DFT results

Q: What does r2SCAN+rVV10 give for Nd5Sb3 (P6_3/mcm, no. 193)?
A: The abs. cross section per particle volume (small sphere in water, 400–700 nm) is 14 μm²/μm³ and the abs. cross section per particle volume (small sphere in water, 700–1350 nm) is 7.4 μm²/μm³.

Q: What does DFT (r2SCAN) give for Mg2In5Ga2 (P-1, no. 2)?
A: The abs. cross section per particle volume (small sphere in water, 400–700 nm) is 5.9 μm²/μm³ and the abs. cross section per particle volume (small sphere in water, 700–1350 nm) is 1.6 μm²/μm³.

Q: What does DFT (r2SCAN) give for NdPt2Ge2 (P4/nmm)?
A: The abs. cross section per particle volume (small sphere in water, 400–700 nm) is 20 μm²/μm³ and the abs. cross section per particle volume (small sphere in water, 700–1350 nm) is 6.3 μm²/μm³.

Q: What does DFT (r2SCAN) give for Sc4Pd2ZnAl (R-3m, no. 166)?
A: The abs. cross section per particle volume (small sphere in water, 400–700 nm) is 21 μm²/μm³ and the abs. cross section per particle volume (small sphere in water, 700–1350 nm) is 11 μm²/μm³.

Q: What does DFT (r2SCAN) give for Ni3CuGa2 (P-3m1, no. 164)?
A: The abs. cross section per particle volume (small sphere in water, 400–700 nm) is 26 μm²/μm³ and the abs. cross section per particle volume (small sphere in water, 700–1350 nm) is 6.9 μm²/μm³.

Q: What does r2SCAN+rVV10 give for Cs3Ag2PdCl9 (P-3m1, no. 164)?
A: The abs. cross section per particle volume (small sphere in water, 400–700 nm) is 27 μm²/μm³ and the abs. cross section per particle volume (small sphere in water, 700–1350 nm) is 21 μm²/μm³.

Q: What does DFT (r2SCAN) give for Y3HfPd12 (P4/mmm, no. 123)?
A: The abs. cross section per particle volume (small sphere in water, 400–700 nm) is 7.4 μm²/μm³ and the abs. cross section per particle volume (small sphere in water, 700–1350 nm) is 4.3 μm²/μm³.

Q: What does r2SCAN+rVV10 give for La4SbSe2S (Imma, no. 74)?
A: The abs. cross section per particle volume (small sphere in water, 400–700 nm) is 15 μm²/μm³ and the abs. cross section per particle volume (small sphere in water, 700–1350 nm) is 24 μm²/μm³.